Relaxed structures from a DFT study of the reaction N-H* + PO(OMe)3 → N-PO(OMe)2* + MeOH (first ligand exchange) on β-Si3N4(0001) with 6.0 NH2 and 6.0 NH per nm²

They can include metastable forms, forms that only their symmetry keeps from distorting, and reference structures, such as a clean host or a free molecule. Many lattices were held, and may come from another functional. Learned potentials proposed many of the starting structures, and made any amorphous part.

A slab (3 C, 54 H, 69 N, 4 O, 1 P and 45 Si atoms), relaxed in r2SCAN+rVV10 with the first 60 atoms held:
176
Lattice="13.1581 0 0 -6.5791 11.3953 0 0 0 27.5" pbc="T T F"
H 10.907 0.976 6
H 6.859 1.361 6
H 1.971 1.461 6
H 4.328 4.775 6
H 0.28 5.159 6
H 8.55 5.26 6
H -2.251 8.573 6
H 6.859 8.958 6
H 1.971 9.058 6
H 4.546 1.866 6.36
H -0.657 2.727 6.36
H 9.268 3.005 6.359
H -2.033 5.664 6.36
H 5.922 6.525 6.36
H 2.69 6.803 6.359
H 4.546 9.463 6.36
H -0.657 10.323 6.36
H -3.89 10.602 6.359
N 8.772 0 7.197
Si 10.487 0.212 7.197
Si 7.731 1.378 7.197
Si 1.52 2.207 7.197
N -0.203 2.392 7.197
N 4.609 2.426 7.197
N 8.752 2.779 7.197
N 2.193 3.798 7.197
Si 3.908 4.011 7.197
Si 1.152 5.177 7.197
Si 8.099 6.006 7.197
N -1.97 6.225 7.197
N 6.376 6.19 7.197
N 2.173 6.577 7.197
N -4.386 7.597 7.197
Si -2.672 7.809 7.197
Si 7.731 8.975 7.197
Si 1.52 9.804 7.197
N -0.203 9.989 7.197
N 4.609 10.023 7.197
N -4.406 10.375 7.197
N 4.386 0 8.649
N 10.985 1.02 8.649
N 1.97 1.372 8.649
N 6.782 1.406 8.649
Si 5.059 1.591 8.649
Si -1.152 2.42 8.649
Si 9.251 3.586 8.649
N -2.193 3.798 8.649
N 4.406 4.818 8.649
N 0.203 5.205 8.649
N 8.549 5.171 8.649
Si -1.52 5.39 8.649
Si 5.427 6.218 8.649
Si 2.672 7.384 8.649
N 4.386 7.597 8.649
N -2.173 8.617 8.649
N 1.97 8.969 8.649
N 6.782 9.003 8.649
Si 5.059 9.188 8.649
Si -1.152 10.017 8.649
Si -3.908 11.183 8.649
N 8.772 0 10.125
Si 10.493 0.201 10.102
Si 7.738 1.39 10.101
Si 1.505 2.207 10.102
N -0.219 2.392 10.095
N 4.616 2.413 10.095
N 8.759 2.793 10.094
N 2.193 3.798 10.133
Si 3.913 3.999 10.102
Si 1.159 5.188 10.102
Si 8.085 6.007 10.102
N -1.962 6.212 10.095
N 6.36 6.191 10.095
N 2.183 6.588 10.093
N -4.385 7.598 10.134
Si -2.664 7.797 10.101
Si 7.738 8.987 10.101
Si 1.506 9.806 10.098
N -0.219 9.989 10.094
N 4.619 10.01 10.095
N -4.399 10.389 10.095
N 1.951 8.97 11.547
N 4.387 0.001 11.648
N 10.993 1 11.555
N 1.952 1.375 11.557
N 6.794 1.42 11.554
Si 5.076 1.589 11.556
Si -1.163 2.405 11.557
Si 9.246 3.601 11.555
N -2.193 3.797 11.647
N 4.411 4.802 11.557
N 0.215 5.218 11.556
N 8.532 5.175 11.556
Si -1.504 5.383 11.555
Si 5.415 6.208 11.556
Si 2.667 7.4 11.554
N 4.386 7.599 11.649
N -2.166 8.6 11.557
N 6.795 9.016 11.557
Si 5.075 9.187 11.557
Si -1.162 10.007 11.556
Si -3.911 11.199 11.556
N -0.157 2.416 12.939
N 4.566 2.452 12.94
N 8.751 2.729 12.937
N -2.02 6.247 12.938
N 6.421 6.221 12.938
N 2.175 6.522 12.935
N -0.157 10.018 12.94
N 4.569 10.053 12.941
N -4.399 10.319 12.939
Si 10.476 0.232 13.023
Si 7.724 1.363 13.017
Si 1.536 2.209 13.019
Si 3.899 4.024 13.018
Si 1.146 5.16 13.017
Si 8.115 6.005 13.018
Si -2.683 7.82 13.014
Si 7.727 8.959 13.016
Si 1.541 9.811 13.004
N 8.773 0.001 13.149
N 2.194 3.798 13.183
N -4.386 7.595 13.185
H 4.153 1.819 13.626
H 9.515 2.672 13.613
H -0.501 3.088 13.626
H -2.45 5.612 13.613
H 2.932 6.479 13.619
H 6.082 6.898 13.622
H 4.131 9.419 13.612
H -3.64 10.273 13.62
H -0.476 10.723 13.608
N 10.88 1.122 14.435
N 6.751 1.284 14.444
N 2.099 1.374 14.426
N 4.343 4.926 14.428
N 0.144 5.095 14.426
N 8.676 5.175 14.427
N -2.227 8.72 14.425
N 6.722 8.903 14.429
N 2.115 8.981 14.404
H 1.782 0.421 14.548
H 5.329 5.119 14.547
H -0.535 5.836 14.543
H -1.239 8.934 14.499
H 6.062 9.666 14.517
H 11.839 1.36 14.637
H 6.091 2.04 14.578
H 8.378 4.217 14.556
H 1.792 8.035 14.561
H 2.075 9.541 15.244
H 10.308 0.962 15.257
H 7.325 1.136 15.272
H 2.01 1.906 15.283
H 3.934 4.569 15.282
H 0.643 4.904 15.285
H 8.598 5.708 15.283
H -2.591 8.33 15.286
H 7.247 8.768 15.285
H 4.28 10.268 16.166
H -0.226 10.676 16.238
H 4.354 8.509 16.429
O 8.788 0.396 16.677
H 0.046 8.955 16.659
C 4.206 9.473 16.912
C -0.24 9.937 17.043
O 2.879 9.446 17.492
H -1.234 9.889 17.486
H 4.939 9.624 17.708
P 2.115 10.795 17.754
O 0.659 10.32 18.11
H 9.085 1.923 18.842
O 2.677 11.262 19.149
C 8.897 1.181 19.619
H 7.844 1.196 19.908
H 9.522 1.376 20.488

A slab (2 C, 50 H, 69 N, 3 O, 1 P and 45 Si atoms), relaxed in r2SCAN+rVV10 with the first 60 atoms held:
170
Lattice="13.1581 0 0 -6.5791 11.3953 0 0 0 27.5" pbc="T T F"
H 10.907 0.976 6
H 6.859 1.361 6
H 1.971 1.461 6
H 4.328 4.775 6
H 0.28 5.159 6
H 8.55 5.26 6
H -2.251 8.573 6
H 6.859 8.958 6
H 1.971 9.058 6
H 4.546 1.866 6.36
H -0.657 2.727 6.36
H 9.269 3.005 6.359
H -2.033 5.664 6.36
H 5.922 6.525 6.36
H 2.689 6.803 6.359
H 4.546 9.463 6.36
H -0.657 10.323 6.36
H -3.89 10.602 6.359
N 8.772 0 7.197
Si 10.487 0.212 7.197
Si 7.731 1.379 7.197
Si 1.52 2.207 7.197
N -0.203 2.392 7.197
N 4.609 2.426 7.197
N 8.752 2.779 7.197
N 2.193 3.798 7.197
Si 3.908 4.011 7.197
Si 1.152 5.177 7.197
Si 8.099 6.006 7.197
N -1.97 6.225 7.197
N 6.376 6.191 7.197
N 2.173 6.577 7.197
N -4.386 7.597 7.197
Si -2.672 7.809 7.197
Si 7.731 8.975 7.197
Si 1.52 9.804 7.197
N -0.203 9.989 7.197
N 4.609 10.023 7.197
N -4.406 10.375 7.197
N 4.386 0 8.649
N 10.985 1.02 8.649
N 1.97 1.372 8.649
N 6.783 1.406 8.649
Si 5.059 1.591 8.649
Si -1.152 2.42 8.649
Si 9.251 3.586 8.649
N -2.193 3.799 8.649
N 4.406 4.818 8.649
N 0.203 5.205 8.649
N 8.549 5.171 8.649
Si -1.52 5.389 8.649
Si 5.427 6.218 8.649
Si 2.672 7.384 8.649
N 4.386 7.597 8.649
N -2.173 8.617 8.649
N 1.97 8.969 8.649
N 6.782 9.003 8.649
Si 5.059 9.188 8.649
Si -1.152 10.017 8.649
Si -3.908 11.183 8.649
Si 10.492 0.202 10.102
Si 7.738 1.391 10.102
Si 1.505 2.208 10.102
N -0.219 2.394 10.095
N 4.616 2.413 10.095
N 8.761 2.792 10.095
N 2.193 3.799 10.131
Si 3.913 3.998 10.1
Si 1.158 5.187 10.102
Si 8.087 6.007 10.101
N -1.96 6.212 10.095
N 6.361 6.189 10.093
N 2.184 6.587 10.093
N -4.386 7.598 10.129
Si -2.665 7.797 10.102
Si 7.739 8.988 10.1
Si 1.505 9.806 10.095
N -0.22 9.988 10.094
N 4.616 10.009 10.095
N -4.4 10.391 10.095
N 2.192 11.394 10.122
N 1.95 8.964 11.549
N 4.383 0.004 11.645
N 10.993 1.003 11.554
N 1.952 1.38 11.557
N 6.794 1.423 11.553
Si 5.078 1.589 11.558
Si -1.163 2.408 11.559
Si 9.247 3.602 11.559
N -2.192 3.8 11.649
N 4.41 4.802 11.555
N 0.218 5.225 11.558
N 8.534 5.177 11.555
Si -1.505 5.388 11.558
Si 5.421 6.204 11.555
Si 2.674 7.395 11.55
N -2.172 8.603 11.555
N 6.796 9.015 11.554
Si 5.077 9.185 11.554
Si -1.17 10.008 11.553
Si -3.914 11.202 11.556
N 4.39 7.596 11.651
N -0.159 2.416 12.942
N 4.579 2.455 12.945
N 8.746 2.734 12.941
N 6.426 6.217 12.936
N -2.013 6.258 12.938
N 2.192 6.523 12.95
N -0.165 10.015 12.933
N 4.565 10.054 12.933
N -4.407 10.327 12.939
Si 10.476 0.235 13.023
Si 7.72 1.369 13.021
Si 1.536 2.21 13.022
Si 3.902 4.019 13.016
Si 1.143 5.159 13.021
Si 8.123 6.008 13.019
Si -2.678 7.83 13.023
Si 7.726 8.962 13.015
Si 1.526 9.84 12.975
N 8.771 0.005 13.121
N 2.196 3.801 13.178
N -4.386 7.6 13.179
H 4.178 1.822 13.638
H 9.499 2.676 13.629
H -0.51 3.074 13.638
H -2.423 5.625 13.626
H 2.995 6.388 13.573
H 6.087 6.896 13.618
H -3.645 10.277 13.619
H -0.507 10.675 13.633
H 4.22 9.426 13.653
H 1.863 7.925 14.241
N 10.864 1.11 14.449
N 6.766 1.248 14.45
N 2.105 1.383 14.428
N 4.334 4.944 14.417
N 0.148 5.104 14.429
N 8.685 5.181 14.425
N -2.257 8.728 14.436
N 2.003 8.934 14.396
N 6.722 8.9 14.429
H 1.794 0.43 14.558
H 11.835 1.314 14.641
H 8.393 4.224 14.568
H 5.321 5.129 14.55
H -0.511 5.86 14.56
H -1.281 8.901 14.642
H 6.105 9.689 14.577
H 6.128 1.997 14.677
H 10.372 0.748 15.262
H 7.301 0.931 15.253
H 2.026 1.917 15.284
H 3.902 4.617 15.272
H 0.652 4.91 15.285
H 8.651 5.716 15.282
H -2.739 8.406 15.266
H 7.24 8.685 15.273
H 4.328 7.86 15.767
P 1.866 9.428 15.935
O 2.333 10.794 16.227
O 0.341 9.18 16.323
C 4.005 8.227 16.746
O 2.571 8.296 16.81
H 4.441 9.212 16.936
H 4.319 7.528 17.521
H -1.224 9.667 17.529
C -0.136 9.679 17.583
H 0.216 10.701 17.743
H 0.207 9.033 18.396

A slab (2 C, 50 H, 69 N, 3 O, 1 P and 45 Si atoms), relaxed in r2SCAN+rVV10 with the first 60 atoms held:
170
Lattice="13.1581 0 0 -6.5791 11.3953 0 0 0 27.5" pbc="T T F"
H 10.907 0.976 6
H 6.859 1.361 6
H 1.971 1.461 6
H 4.328 4.775 6
H 0.28 5.159 6
H 8.55 5.26 6
H -2.251 8.573 6
H 6.859 8.958 6
H 1.971 9.058 6
H 4.546 1.866 6.36
H -0.657 2.727 6.36
H 9.269 3.005 6.359
H -2.033 5.664 6.36
H 5.922 6.525 6.36
H 2.689 6.803 6.359
H 4.546 9.463 6.36
H -0.657 10.323 6.36
H -3.89 10.602 6.359
N 8.772 0 7.197
Si 10.487 0.212 7.197
Si 7.731 1.379 7.197
Si 1.52 2.207 7.197
N -0.203 2.392 7.197
N 4.609 2.426 7.197
N 8.752 2.779 7.197
N 2.193 3.798 7.197
Si 3.908 4.011 7.197
Si 1.152 5.177 7.197
Si 8.099 6.006 7.197
N -1.97 6.225 7.197
N 6.376 6.191 7.197
N 2.173 6.577 7.197
N -4.386 7.597 7.197
Si -2.672 7.809 7.197
Si 7.731 8.975 7.197
Si 1.52 9.804 7.197
N -0.203 9.989 7.197
N 4.609 10.023 7.197
N -4.406 10.375 7.197
N 4.386 0 8.649
N 10.985 1.02 8.649
N 1.97 1.372 8.649
N 6.783 1.406 8.649
Si 5.059 1.591 8.649
Si -1.152 2.42 8.649
Si 9.251 3.586 8.649
N -2.193 3.799 8.649
N 4.406 4.818 8.649
N 0.203 5.205 8.649
N 8.549 5.171 8.649
Si -1.52 5.389 8.649
Si 5.427 6.218 8.649
Si 2.672 7.384 8.649
N 4.386 7.597 8.649
N -2.173 8.617 8.649
N 1.97 8.969 8.649
N 6.782 9.003 8.649
Si 5.059 9.188 8.649
Si -1.152 10.017 8.649
Si -3.908 11.183 8.649
Si 10.491 0.201 10.101
Si 7.738 1.39 10.102
Si 1.505 2.209 10.102
N -0.22 2.394 10.096
N 4.616 2.414 10.094
N 8.761 2.791 10.094
N 2.192 3.8 10.13
Si 3.913 3.998 10.1
Si 1.158 5.189 10.102
Si 8.087 6.007 10.101
N -1.96 6.211 10.095
N 6.361 6.19 10.093
N 2.183 6.589 10.095
N -4.384 7.597 10.129
Si -2.663 7.797 10.101
Si 7.74 8.987 10.1
Si 1.504 9.804 10.097
N -0.22 9.987 10.094
N 4.616 10.01 10.096
N -4.4 10.391 10.094
N 2.192 11.392 10.123
N 4.383 0.004 11.643
N 10.987 1.004 11.553
N 1.951 1.38 11.556
N 6.795 1.421 11.552
Si 5.079 1.59 11.556
Si -1.164 2.406 11.559
Si 9.244 3.6 11.558
N 4.408 4.803 11.554
N 0.217 5.228 11.56
N 8.534 5.176 11.554
Si -1.506 5.386 11.558
Si 5.42 6.204 11.554
Si 2.674 7.397 11.553
N 4.39 7.598 11.649
N -2.168 8.601 11.555
N 1.944 8.963 11.556
N 6.798 9.011 11.554
Si 5.08 9.186 11.554
Si -1.169 10.01 11.552
Si -3.915 11.203 11.555
N -2.193 3.798 11.651
N -0.16 2.41 12.943
N 4.577 2.455 12.941
N 8.739 2.735 12.941
N 6.423 6.216 12.937
N -2.019 6.252 12.94
N -0.167 10.028 12.935
N 4.58 10.063 12.932
N -4.409 10.327 12.936
Si 10.476 0.233 13.019
Si 7.715 1.369 13.025
Si 1.535 2.209 13.022
Si 3.902 4.018 13.016
Si 1.145 5.16 13.021
Si 8.118 6.006 13.017
N 2.199 6.522 12.955
Si -2.683 7.827 13.017
Si 7.727 8.962 13.016
Si 1.523 9.839 12.986
N 8.772 0.004 13.13
N 2.195 3.8 13.178
N -4.386 7.597 13.179
H 4.185 1.822 13.638
H 9.491 2.688 13.63
H -0.512 3.066 13.641
H -2.453 5.619 13.615
H 3.009 6.372 13.566
H 6.083 6.897 13.617
H -3.652 10.283 13.621
H -0.486 10.736 13.602
H 4.325 9.444 13.695
H 1.945 7.916 14.251
N 10.856 1.116 14.447
N 6.754 1.238 14.439
N 2.105 1.382 14.427
N 4.328 4.944 14.413
N 0.144 5.104 14.426
N 8.681 5.18 14.426
N -2.246 8.738 14.416
N 1.973 8.932 14.409
N 6.738 8.883 14.431
H -0.549 5.834 14.526
H -1.277 9.001 14.53
H 1.789 0.432 14.567
H 8.371 4.228 14.568
H 5.307 5.151 14.554
H 6.095 9.636 14.632
H 11.82 1.305 14.677
H 6.116 1.976 14.691
H 7.229 0.817 15.235
H 10.299 0.847 15.252
H 2.052 1.921 15.282
H 3.882 4.646 15.271
H 0.641 4.938 15.291
H 8.625 5.719 15.28
H -2.665 8.432 15.284
H 7.226 8.579 15.262
P 2.321 9.455 15.899
O 3.893 9.245 16.055
H -0.091 7.8 16.206
O 1.876 10.816 16.246
O 1.8 8.326 16.901
C 0.382 8.231 17.095
H 5.58 9.514 17.158
C 4.519 9.744 17.246
H -0.044 9.217 17.301
H 4.374 10.824 17.325
H 0.224 7.574 17.949
H 4.106 9.251 18.13

A slab (2 C, 50 H, 69 N, 3 O, 1 P and 45 Si atoms), relaxed in r2SCAN+rVV10 with the first 60 atoms held:
170
Lattice="13.1581 0 0 -6.5791 11.3953 0 0 0 27.5" pbc="T T F"
H 10.907 0.976 6
H 6.859 1.361 6
H 1.971 1.461 6
H 4.328 4.775 6
H 0.28 5.159 6
H 8.55 5.26 6
H -2.251 8.573 6
H 6.859 8.958 6
H 1.971 9.058 6
H 4.546 1.866 6.36
H -0.657 2.727 6.36
H 9.269 3.005 6.359
H -2.033 5.664 6.36
H 5.922 6.525 6.36
H 2.689 6.803 6.359
H 4.546 9.463 6.36
H -0.657 10.323 6.36
H -3.89 10.602 6.359
N 8.772 0 7.197
Si 10.487 0.212 7.197
Si 7.731 1.379 7.197
Si 1.52 2.207 7.197
N -0.203 2.392 7.197
N 4.609 2.426 7.197
N 8.752 2.779 7.197
N 2.193 3.798 7.197
Si 3.908 4.011 7.197
Si 1.152 5.177 7.197
Si 8.099 6.006 7.197
N -1.97 6.225 7.197
N 6.376 6.191 7.197
N 2.173 6.577 7.197
N -4.386 7.597 7.197
Si -2.672 7.809 7.197
Si 7.731 8.975 7.197
Si 1.52 9.804 7.197
N -0.203 9.989 7.197
N 4.609 10.023 7.197
N -4.406 10.375 7.197
N 4.386 0 8.649
N 10.985 1.02 8.649
N 1.97 1.372 8.649
N 6.783 1.406 8.649
Si 5.059 1.591 8.649
Si -1.152 2.42 8.649
Si 9.251 3.586 8.649
N -2.193 3.799 8.649
N 4.406 4.818 8.649
N 0.203 5.205 8.649
N 8.549 5.171 8.649
Si -1.52 5.389 8.649
Si 5.427 6.218 8.649
Si 2.672 7.384 8.649
N 4.386 7.597 8.649
N -2.173 8.617 8.649
N 1.97 8.969 8.649
N 6.782 9.003 8.649
Si 5.059 9.188 8.649
Si -1.152 10.017 8.649
Si -3.908 11.183 8.649
Si 10.493 0.203 10.104
Si 7.738 1.391 10.104
Si 1.505 2.209 10.101
N -0.219 2.394 10.092
N 4.62 2.414 10.096
N 8.759 2.792 10.095
N 2.193 3.8 10.131
Si 3.914 3.998 10.101
Si 1.159 5.19 10.101
Si 8.087 6.005 10.102
N -1.96 6.213 10.093
N 6.362 6.188 10.093
N 2.183 6.59 10.095
N -4.384 7.595 10.129
Si -2.665 7.797 10.1
Si 7.739 8.985 10.103
Si 1.504 9.804 10.099
N -0.22 9.989 10.092
N 4.616 10.01 10.096
N -4.401 10.39 10.094
N 2.192 11.393 10.134
Si -1.171 10.01 11.548
N 4.381 0.004 11.643
N 10.982 1.012 11.552
N 1.951 1.38 11.555
N 6.798 1.42 11.561
Si 5.078 1.587 11.558
Si -1.165 2.412 11.553
Si 9.248 3.601 11.558
N -2.192 3.803 11.644
N 4.413 4.8 11.555
N 0.218 5.229 11.558
N 8.531 5.173 11.556
Si -1.505 5.389 11.555
Si 5.421 6.204 11.554
Si 2.677 7.399 11.552
N 4.391 7.596 11.645
N -2.169 8.602 11.552
N 1.945 8.966 11.557
N 6.798 9.009 11.556
Si 5.08 9.185 11.555
Si -3.917 11.201 11.556
N -0.154 2.438 12.929
N 4.57 2.449 12.944
N 8.762 2.724 12.942
N 6.422 6.215 12.938
N -2.021 6.254 12.935
N 2.199 6.518 12.948
N -0.161 10.04 12.923
N 4.577 10.065 12.92
N -4.412 10.327 12.938
Si 10.493 0.237 13.029
Si 7.729 1.366 13.026
Si 1.536 2.212 13.017
Si 3.904 4.019 13.017
Si 1.147 5.158 13.019
Si 8.117 6.008 13.018
Si -2.689 7.826 13.013
Si 7.717 8.966 13.027
Si 1.528 9.835 12.995
N 8.782 -0.001 13.187
N 2.199 3.801 13.179
N 8.768 7.6 13.178
H 4.149 1.816 13.626
H 9.521 2.662 13.625
H -0.497 3.109 13.618
H -2.446 5.621 13.615
H 3 6.386 13.575
H 6.086 6.906 13.611
H -3.661 10.293 13.629
H -0.501 10.723 13.602
H 4.414 9.496 13.744
H 1.82 7.873 14.186
N 10.925 1.142 14.431
N 6.742 1.283 14.443
N 2.093 1.38 14.426
N 4.339 4.938 14.416
N 0.147 5.11 14.424
N 8.682 5.179 14.423
N -2.23 8.728 14.414
N 1.901 8.878 14.402
N 6.739 8.869 14.444
H 11.91 1.37 14.495
H 5.32 5.144 14.55
H -0.533 5.853 14.524
H -1.239 8.898 14.527
H 1.761 0.434 14.559
H 6.082 2.035 14.591
H 8.397 4.218 14.554
H 6.082 9.586 14.719
H 10.64 0.637 15.266
H 7.277 1.086 15.281
H 2.007 1.919 15.279
H 3.898 4.631 15.274
H 0.655 4.964 15.287
H 8.626 5.708 15.283
H -2.647 8.397 15.275
H 7.22 8.503 15.256
P 2.614 9.221 15.813
O 3.965 9.808 15.833
H -0.281 10.28 15.916
O 2.523 7.796 16.53
O 1.663 10.191 16.648
C 0.267 9.882 16.774
H 0.108 8.803 16.853
H 4.49 7.507 17.14
C 3.482 7.513 17.56
H -0.082 10.37 17.684
H 3.229 6.53 17.956
H 3.429 8.257 18.359

A slab (2 C, 50 H, 69 N, 3 O, 1 P and 45 Si atoms), relaxed in r2SCAN+rVV10 with the first 60 atoms held:
170
Lattice="13.1581 0 0 -6.5791 11.3953 0 0 0 27.5" pbc="T T F"
H 10.907 0.976 6
H 6.859 1.361 6
H 1.971 1.461 6
H 4.328 4.775 6
H 0.28 5.159 6
H 8.55 5.26 6
H -2.251 8.573 6
H 6.859 8.958 6
H 1.971 9.058 6
H 4.546 1.866 6.36
H -0.657 2.727 6.36
H 9.268 3.005 6.359
H -2.033 5.664 6.36
H 5.922 6.525 6.36
H 2.69 6.803 6.359
H 4.546 9.463 6.36
H -0.657 10.323 6.36
H -3.89 10.602 6.359
N 8.772 0 7.197
Si 10.487 0.212 7.197
Si 7.731 1.378 7.197
Si 1.52 2.207 7.197
N -0.203 2.392 7.197
N 4.609 2.426 7.197
N 8.752 2.779 7.197
N 2.193 3.798 7.197
Si 3.908 4.011 7.197
Si 1.152 5.177 7.197
Si 8.099 6.006 7.197
N -1.97 6.225 7.197
N 6.376 6.19 7.197
N 2.173 6.577 7.197
N -4.386 7.597 7.197
Si -2.672 7.809 7.197
Si 7.731 8.975 7.197
Si 1.52 9.804 7.197
N -0.203 9.989 7.197
N 4.609 10.023 7.197
N -4.406 10.375 7.197
N 4.386 0 8.649
N 10.985 1.02 8.649
N 1.97 1.372 8.649
N 6.782 1.406 8.649
Si 5.059 1.591 8.649
Si -1.152 2.42 8.649
Si 9.251 3.586 8.649
N -2.193 3.798 8.649
N 4.406 4.818 8.649
N 0.203 5.205 8.649
N 8.549 5.171 8.649
Si -1.52 5.39 8.649
Si 5.427 6.218 8.649
Si 2.672 7.384 8.649
N 4.386 7.597 8.649
N -2.173 8.617 8.649
N 1.97 8.969 8.649
N 6.782 9.003 8.649
Si 5.059 9.188 8.649
Si -1.152 10.017 8.649
Si -3.908 11.183 8.649
Si 10.492 0.202 10.103
Si 7.738 1.391 10.102
Si 1.505 2.208 10.102
N -0.219 2.394 10.096
N 4.616 2.414 10.096
N 8.761 2.792 10.095
N 2.192 3.799 10.131
Si 3.913 3.998 10.101
Si 1.158 5.187 10.102
Si 8.087 6.007 10.102
N -1.961 6.212 10.095
N 6.361 6.19 10.094
N 2.184 6.587 10.094
N -4.386 7.598 10.128
Si -2.665 7.798 10.102
Si 7.739 8.988 10.101
Si 1.504 9.806 10.095
N -0.22 9.988 10.095
N 4.616 10.009 10.095
N -4.401 10.392 10.095
N 2.192 11.394 10.123
Si 2.674 7.395 11.55
N 1.95 8.964 11.55
N 4.383 0.004 11.645
N 10.992 1.002 11.555
N 1.951 1.38 11.558
N 6.794 1.422 11.554
Si 5.078 1.589 11.558
Si -1.163 2.408 11.559
Si 9.246 3.602 11.559
N -2.192 3.799 11.649
N 4.41 4.802 11.555
N 0.217 5.225 11.558
N 8.534 5.177 11.555
Si -1.505 5.387 11.558
Si 5.421 6.204 11.556
N -2.172 8.603 11.555
N 6.796 9.016 11.555
Si 5.077 9.185 11.554
Si -1.17 10.009 11.553
Si -3.914 11.203 11.556
N 4.39 7.596 11.651
N -0.159 2.416 12.942
N 4.58 2.455 12.946
N 8.745 2.734 12.941
N 6.426 6.218 12.937
N -2.013 6.257 12.938
N 2.193 6.522 12.949
N -0.166 10.016 12.932
N 4.565 10.054 12.934
N -4.405 10.326 12.939
Si 10.476 0.234 13.023
Si 7.72 1.368 13.022
Si 1.535 2.21 13.022
Si 3.902 4.019 13.016
Si 1.143 5.159 13.021
Si 8.123 6.008 13.019
Si -2.678 7.829 13.022
Si 7.727 8.962 13.014
Si 1.525 9.84 12.975
N 8.771 0.004 13.122
N 2.196 3.8 13.178
N -4.385 7.6 13.179
H 4.179 1.822 13.639
H 9.498 2.677 13.63
H -0.512 3.072 13.64
H -2.425 5.625 13.626
H 2.996 6.385 13.572
H 6.088 6.899 13.618
H -3.644 10.277 13.618
H -0.507 10.677 13.632
H 4.217 9.425 13.652
H 1.86 7.92 14.23
N 2.105 1.383 14.428
N 4.335 4.944 14.417
N 0.148 5.107 14.429
N 8.684 5.182 14.426
N -2.255 8.726 14.436
N 2 8.928 14.392
N 6.724 8.901 14.428
N 10.864 1.109 14.451
N 6.766 1.246 14.45
H 5.321 5.129 14.549
H 1.794 0.429 14.559
H 11.834 1.309 14.646
H 8.389 4.226 14.569
H -0.513 5.862 14.554
H -1.278 8.898 14.64
H 6.105 9.689 14.571
H 6.129 1.994 14.681
H 10.369 0.746 15.263
H 7.299 0.923 15.254
H 2.027 1.917 15.284
H 3.902 4.62 15.273
H 0.654 4.924 15.287
H 8.65 5.718 15.282
H -2.735 8.405 15.268
H 7.243 8.696 15.273
H 4.324 7.815 15.685
P 1.881 9.408 15.937
O 2.334 10.779 16.229
O 0.366 9.135 16.346
C 4.044 8.197 16.671
O 2.614 8.279 16.792
H 4.496 9.181 16.831
H 4.385 7.505 17.441
H -1.177 9.527 17.613
C -0.09 9.595 17.628
H 0.218 10.631 17.791
H 0.312 8.958 18.421
